Calculated properties

With DFT-PBE, we obtain for a (0001)-oriented Y2Zr4Mo9Re3 surface [P-3m1] (differently terminated) a surface energy of 2.08 J/m².
With DFT-PBE, we obtain for the (0001) surface of Pt2In3 [P-3m1] a surface energy of 0.84 J/m².